Simulation summary

When the gas-phase ligand exchange SiH2(CH3)(N(CH3)2) + SiH4 → SiH3N(CH3)2 + SiH3CH3 is calculated with ωB97M-V//ωB97X-D3(BJ) (remark: not checked against measurements), the enthalpy of reaction at 298 K is 6.6 kJ/mol, the ΔG_rxn (100 °C, 1 bar) is -0.2 kJ/mol, the ΔG_rxn (200 °C, 1 bar) is -2.4 kJ/mol, the ΔG_rxn (300 °C, 1 bar) is -4.6 kJ/mol and the ΔG_rxn (400 °C, 1 bar) is -7.0 kJ/mol. We ran binary-encounter-Bethe (BEB) theory on G0W0 levels//ωB97X-D3(BJ) on gaseous Cu(OH)2 (name: dihydroxocopper) (remark: not checked against measurements) and found that its ⟨σ_ion v⟩ for Maxwellian electrons at kT_e = 2 eV is 1.1e-16 m³/s, its ⟨σ_ion v⟩ for Maxwellian electrons at kT_e = 3 eV is 1e-15 m³/s, its ⟨σ_ion v⟩ for Maxwellian electrons at kT_e = 5 eV is 7.6e-15 m³/s and its ⟨σ_ion v⟩ for Maxwellian electrons at kT_e = 10 eV is 4.3e-14 m³/s. When the Au interstitial (Au(i)) in 4H-SiC (P63mc) (4H polytype, charge +2, spin 1/2, about Cs symmetry, nucleus: C with 4 Si at 1.86 to 1.89 Å, 2.85 Å from the atom with the most spin, mean of 2 alike) is calculated with r2SCAN on HSE06 geometries, the local spin population from Voronoi analysis is 0.046 electrons. When water attack facilitated by NH3(aq) on the SiN_x model cluster Si(NH2)2(OH)-NH2 with rupture of the Si–N bond (3 extra explicit H2O, [etchant] = 1 M, associative alternative to the lowest pathway found) is calculated with LC-ωPBE-D3(BJ)/SMD//B3LYP-D4 (remark: this method missed its lab check; ωB97M-V's Si-N barriers are far below those from measured etch rates), the Gibbs energy of activation at 25 °C taken as the largest increase from the reactants or any preceding minimum is 60.7 kJ/mol. When a C substitutional on O paired with a Si substitutional on Al (C(O)–Si(Al)) in α-Al2O3 (R-3c) (charge 0, spin 1/2, about C1 symmetry, nucleus: Si with 5 O at 1.79 to 1.99 Å and 1 C at 1.80 Å, part of the defect, 1.8 Å from the atom with the most spin) is calculated with HSE06, the local spin population from Voronoi analysis is 0.012 electrons, the net s-electron spin within the atom's projector augmented-wave sphere is -0.005 electrons, the integrated p spin density inside the atomic PAW sphere is -0.003 electrons and the d-projected spin magnetization within the atom's PAW sphere is 0.007 electrons. We ran DD-PBE0 on HSE06 geometries on a Ge substitutional on Y paired with the H interstitial (Ge(Y)–H(i)) in cubic Y2O3 (charge +1, spin 1/2, on the Y site with 6 O at a mean 2.28 Å, about C1 symmetry, nucleus: Y with 6 O at 2.22 to 2.33 Å, 3.71 Å from the atom with the most spin) (remark: this charge is never the stable one) and found that its local spin population from Voronoi analysis is 0.007 electrons. When H3O⁺-mediated hydrolytic rupture of the Ti–N bond of the oxidized titanium nitride surface model TiF3-NH2 in aqueous acid (3 additional explicit water molecules, 1 M etchant, hydrolysis) is calculated with ωB97M-V/SMD//B3LYP-D4 (remark: this method missed its lab check; the metal has fewer neighbors than in many solids, so may react far more easily than its film; the metal may hold too few waters; ωB97M-V's barriers on metals are below measured ones), the Gibbs energy of activation at 25 °C taken as the largest increase from the reactants or any preceding minimum is 60.5 kJ/mol and the decadic logarithm of the Eyring–Polanyi rate per bond in s⁻¹ at 25 °C with etchant at 1 mol dm⁻³ is 2.2. When S on Si's site next to Zn on Si's site in diamond cubic Si (Fd-3m) (charge +1, spin 1/2, about Cs symmetry, nucleus: Si with 4 Si at 2.35 to 2.36 Å, 3.81 Å from the atom with the most spin, mean of 2 alike, the lower in isotropic coupling's size of 2 such) is calculated with r2SCAN on HSE06 geometries (remark: probably depends on the cell's size), the local spin population from Voronoi analysis is 0.014 electrons. When a free-standing (001) film of 6 cation layers cut from polar orthorhombic (Pca21) ZrO2 (polar axis c, 1×2 cell, with 2 × (OH⁻ added on the positive face and H⁺ added on the negative face), doped with 2 Dy for Zr and 1 O vacancy per 53 Å² cell, dopants in the outermost cation layer at the polarization's negative face) is calculated with r2SCAN+rVV10 (remark: not checked against measurements), the solution energy per Dy, taking up bixbyite Dy2O3 and giving off monoclinic ZrO2 is -0.355 eV per Dy. We ran RPBE//rev-vdW-DF2 on adsorbed CH3C(CH)O on Ir(100) (remark: the same calculation in rev-vdW-DF2 missed its lab check) and found that its formation energy taking CH4(g), H2O(g) and H2(g) as reference states is 3.28 eV. When a C substitutional on Al (C(Al)) in wurtzite AlN (P63mc) (M_tot = 1 μ_B at q = 0, M_tot = 0 μ_B at q = -1) is calculated with HISS + one-dimensional multiphonon theory with HSE06 coupling (remark: from an extrapolated curve; other routes probably dominate; such values missed their lab check badly, and real capture can be far faster), the σp(T = 300 K) for direct multiphonon capture of a hole at a defect of charge -1 is 5.4e-22 cm². When an O atom (bonded to 1 In, 1 Ga and 1 Zn; 3.18 Å from the defect) at an O vacancy with one H 4.2 Å away (charge -1; as H on metal; the missing O was bonded to 2 In, 1 Ga and 1 Zn; the metals nearest to the vacant site are In at 1.6 Å, In at 2.0 Å, Zn at 2.2 Å, Ga at 3.3 Å and Ga at 3.4 Å) in amorphous InGaZnO4 is calculated with r²SCAN (remark: such values missed their lab check; a learned potential made the glass; metals trap two of the electrons, and in HSE06 such forms are almost never as stable as charge +1), the electric quadrupole coupling constant C_Q of the O-17 nucleus is 5.74 MHz and the electric-field-gradient (EFG) asymmetry η is 0.29. We ran rev-vdW-DF2 on adsorbed CH3C(CH3)CH3 on Al-terminated NiAl(100) (remark: this method missed its lab check) and found that its E_form using CH4 gas and H2 gas as references is 1.61 eV. We ran r2SCAN+rVV10 on the reaction As-Se + HCl → As-Cl + H-Se of one molecule with one As-Se bond in a-As2Se3 (for one 2.42 Å As–Se bond chosen for its low-energy transition state, attacked As coordinated by 3 Se, leaving Se by 2 As, As–Se–As angle 105°) (remark: a learned potential made the glass; the attacked bond doesn't fully break) and found that its zero-point energy correction to the transition-state energy relative to the free gas and the empty glass is 0.01 eV and its zero-point energy correction to the reaction energy (relative to the free gas and the empty glass) is 0.03 eV. We ran HISS on O vacancy close to the Ge(001)/HfO2 interface (1.2 Å into the amorphous HfO2 from interface 1, the upper (001) face of Ge against HfO2, at a site bonded to 1 Ge + 1 Hf, Fermi level at the VBM of Ge, against O2 molecules) (remark: one site in one model; not checked against measurements) and found that its E^f (q = 0) is 3.00 eV. When ZnSe (F-43m) with Na on 3.12% of the Zn sites (6.9×10²⁰ cm⁻³) (periodic array of neutral dopants, at the undoped r2SCAN lattice, no spin-orbit coupling) is calculated with r²SCAN (remark: not checked against measurements), the ΔEV on doping (host-core aligned) is 0.074 eV, the VBM spectral weight is 93 %, the Na character at the top of the valence band is 0.1 %, the ΔEC on doping (host-core aligned) is 0.105 eV, the remaining spectral weight at the bottom of the conduction band is 96 % and the CBM weight on Na is 0.1 %. We ran HSE06 ΔSCF on an N atom (bonded to 2 Al at 1.76 to 1.83 Å and 1 Ga at 1.89 Å; 2.8 Å from the defect's centre; 1.2 Å into the Al0.25Ga0.75N from the interface at the N face (000-1) of Al0.25Ga0.75N) at an N vacancy (charge +3; 3.3 Å into the Al0.25Ga0.75N from the interface at the N face (000-1) of Al0.25Ga0.75N) in a stack of Al0.25Ga0.75N capped with Si3N4 on its polar surfaces (remark: atoms' shifts narrowly missed their lab check; one small model of the interface; not converged with the cell's size) and found that its XPS binding-energy shift of N 1s from the same atom's defect-free value is -0.64 eV. We ran PBE0-D3(BJ)/SMD//B3LYP-D4 on the aqueous cleavage of the Zr-O bond of Zr(OH)F2-OZr(OH)3 (a cluster model of ZrO2) by HF with H3O⁺ (3 further explicit waters, etchant at 1 mol/L, its parts already together, a path on which the metal first binds the new group) (remark: this method missed its lab check; the change with temperature is unreliable; the metal has fewer neighbors than in many solids, so may react far more easily than its film; the metal may hold too few waters; ωB97M-V's barriers on metals are below measured ones; forms with a further bridge, which can be much lower, were left out) and found that its log10 of the Eyring rate constant per bond (s⁻¹) at 80 °C and 1 M preassociated etchant is 4.2. We ran HSE06 ΔSCF on r2SCAN+rVV10 geometries on a Cl atom (in Cl3Ti; bonded to Ti; Cl-Ti 2.17 Å) of the adsorbed product of the step TiCl4 → TiCl3* + Cl* on bare Ge(100), with buckled dimers (p(2×2)) (coverage 0.78 per nm²) (remark: its lab check passed, but had no case like this; the product may have lower forms; less sure, as electrons probably drifted into a level that the hole pulls down) and found that its BE(Cl 2p3/2) relative to E_vac of the surface prior to adsorption (single-line experimental calibration) is 203.50 eV. When the aqueous cleavage of the Si-O bond of Si(OH)-O at a corner of the cube Si8O12, whose other corners bear H (a cluster model of SiO2) by water (helped by H3PO4) (3 extra explicit H2O, [etchant] = 1 M, associative pathway) is calculated with ωB97M-V/SMD//B3LYP-D4 (remark: this method missed its lab check), the Gibbs energy of activation at 25 °C taken as the largest increase from the reactants or any preceding minimum is 96.0 kJ/mol, the decadic logarithm of the Eyring–Polanyi rate per bond in s⁻¹ at 25 °C with etchant at 1 mol dm⁻³ is -4.0 and the log k2 (Eyring, per bond, k2 in M⁻¹ s⁻¹, 25 °C, infinite dilution) is -4.0. When the aqueous-phase process [Ce(H2O)8]³⁺ + C6H6NO6³⁻ → [Ce(C6H6NO6)(H2O)5] + 3 H2O (ligand, in any protonation state: nitrilotriacetate) is calculated with LC-ωPBE-D3(BJ)/SMD//B3LYP-D4 with no outer waters (remark: the same calculation in ωB97M-V/SMD missed its lab check; the method's mean absolute error on like measurements is 10.4 log units), the log stability constant (log₁₀ K) at 25 °C is 29.9. When the dissociation of adsorbed CH3OH into adsorbed CH3O and H on CH2CHCH2-precovered Rh(211) (2.8 CH2CHCH2 per nm²) (lateral cell area: 1.07 nm²) is calculated with RPBE//rev-vdW-DF2 (remark: not checked against measurements), the surface reaction energy ΔE, each adsorbate in its own cell is -0.05 eV. When a Pb substitutional on C (Pb(C)) in orthorhombic Si2CN4 (Aea2) is calculated with r²SCAN (remark: this charge state isn't settled), the net atomic charge of Pb from Bader analysis, defect charge state +2 is 1.38 e. When an O atom (bonded to 1 In and 2 Ga; 3.95 Å from the defect) at an O vacancy (charge +2; the missing O was bonded to 1 In and 2 Ga; nearest metals Ga at 2.4 Å, Ga at 2.6 Å, In at 2.6 Å, In at 3.0 Å and Ga at 3.1 Å) in a-In-Ga-O (cation ratio In:Ga = 1:5) is calculated with r²SCAN (remark: not checked against measurements; a learned potential made the glass; includes a lasting rearrangement of the glass; without the cell's charged background, about 0.2 eV higher per unit of positive charge; with the core hole its sign may differ), the O 1s XPS binding energy shift (initial-state approximation) referenced to the mean of all O sites in the defect-free film is -0.05 eV and the O 1s binding energy shift in the initial-state approximation, relative to the same atom without the defect is -0.69 eV. When thermal ALD of CuAl on Al/Cu-terminated η2-CuAl(001) (axes b < c < a) from Cu(hfac)(vtms), then Al(C2H5)3 (doses: 10 Pa for 2 s then 100 Pa for 10 s, with 5 s purges, hfac: hexafluoroacetylacetonate, vtms: vinyltrimethylsilane, SiC5H12) is calculated with a mean-field microkinetic model on rev-vdW-DF2 (worse than guessing on published processes) (remark: this model missed its lab check; the precursor already loosens a ligand as it lands; the model has no sink for the precursor's carbon, so any that stays limits growth; saturation is unsure, as dense layers rebuild the surface; no growth of CuAl, with solid Al2O3 favoured; that may be false, as this functional puts deposition too far uphill; the co-reactant alone keeps depositing its own metal), the net per-cycle Al growth at 200 °C is 0.00 atoms/nm², the net per-cycle Cu growth at 200 °C is 0.00 atoms/nm², the net per-cycle Al growth at 300 °C is 0.00 atoms/nm² and the net per-cycle Cu growth at 300 °C is 0.00 atoms/nm². We ran DD-r2SCAN on a Mo substitutional on Cd (Mo(Cd)) in zinc-blende CdTe (M_tot = 2 μ_B at q = +2, M_tot = 3 μ_B at q = +1) and found that its (+/2+) level relative to the valence band maximum is 0.52 eV and its (+/2+) level's depth below the conduction band minimum is 1.27 eV. We ran r2SCAN+rVV10 on rescaled r2SCAN geometries on He trapped at a vacancy of Si in RhSi (Pnma) (He next to 4 Rh, including the vacancy's formation, He taken from He gas, removed Si referred to the pure element) (remark: not checked against measurements) and found that its E_sol (no ZPE) is 4.49 eV and its ΔE_sol (with r2SCAN ZPE correction) is 4.56 eV. When polar orthorhombic (Pca21) Hf0.75Zr0.25O2 with Y on 12.5% of the cation sites and compensating vacancies on 3.12% of the O sites (no applied stress, one quasirandom Hf21Zr7Y4O62 supercell, single-domain homogeneous reversal, Pbcm-mediated, O crossing from one side of the cation planes to the other) is calculated with GGA-PBEsol (remark: not checked against measurements), the energy barrier to polarisation reversal, ΔEb is 170.4 meV per formula unit, the relative energy of the reversed state (initial state = 0, dopants not redistributed) is 18.9 meV per formula unit and the ferroelectric polarization Ps along c, half of the total reversal 2P_s is 70.2 μC/cm2. When CO2 on O-precovered Ru(10-15) (14.8 O/nm²) (lateral cell area: 1.35 nm²) is calculated with r2SCAN+rVV10//rev-vdW-DF2 (remark: the same calculation in rev-vdW-DF2 missed its lab check on clean surfaces; the search may have missed a lower arrangement of the layer; it binds differently on the clean surface), the ΔΔE_ads vs. clean surface (positive = weaker binding) is 1.03 eV. When AlAs (F-43m) with S on 3.12% of the As sites (6.8×10²⁰ cm⁻³) (periodic array of neutral dopants, at the undoped r2SCAN lattice, no spin-orbit coupling) is calculated with TASK on r2SCAN geometries (remark: not checked against measurements), the relative band velocity at EF (doped/undoped, with the dopant-array band-folding correction) is 0.99, the spectral weight of the unfolded band at the Fermi surface is 94 %, the sulfur admixture in the band at the Fermi energy is 3.7 % and the fraction of the band on the replaced host atom prior to doping, at the Fermi surface is 1.4 %. When a loss peak (mostly the O-H stretch of OH bonded to Hf and Si) in the infrared difference spectrum (after less before, reacting groups only, field normal to the surface, 20 cm-1 line width) of the step Hf-O-H* + Ti(OMe)4 → Hf-O-Ti(OMe)3* + MeOH (earlier: HfCl4 binds at O-H and loses Cl as HCl, then H2O replaces the grafted group's Cl with OH, releasing HCl (three times)) on hydroxylated α-cristobalite SiO2(101) (single silanols, 4.9 OH/nm²) (A_cell = 1.6 nm²) is calculated with r2SCAN+rVV10 (remark: not checked against measurements; the product may have lower forms), the integrated IR intensity of a single line as high as the loss peak, per cell is 14 km/mol. We ran r2SCAN+rVV10//rev-vdW-DF2 on the dissociation of adsorbed SiClI into adsorbed SiCl and I on the Si/Ti-terminated Ti5Si3(0001) surface (remark: the same calculation in rev-vdW-DF2 missed its lab check; run without spin, with rev-vdW-DF2's change with spin added; the program warned about an electronic state; further bonds break past the saddle) and found that its activation barrier relative to the adsorbed reactant is 1.12 eV.